Computed values

MnP-type PtGe (Pnma)
functional: r2SCAN meta-GGA
interband ε2 (0.5 eV): 30
interband ε2 (0.75 eV): 39
interband ε2 (1 eV): 25
interband ε2 (1.25 eV): 18
interband ε2 (1.5 eV): 18
interband ε2 (2 eV): 18

YCoGa4 (Pmma, #51)
functional: r2SCAN meta-GGA
interband ε2 (3 eV): 21
interband ε2 (5 eV): 10

CuIn2 (Fddd)
functional: r2SCAN meta-GGA
interband ε2 (0.5 eV): 161
interband ε2 (0.75 eV): 78
interband ε2 (1 eV): 51
interband ε2 (1.25 eV): 46
interband ε2 (1.5 eV): 41
interband ε2 (2 eV): 25

SrScPt2 (P4/mmm, #123)
functional: r2SCAN meta-GGA
interband ε2 (0.5 eV): 21
interband ε2 (0.75 eV): 19
interband ε2 (1 eV): 24
interband ε2 (1.25 eV): 22
interband ε2 (1.5 eV): 19
interband ε2 (2 eV): 12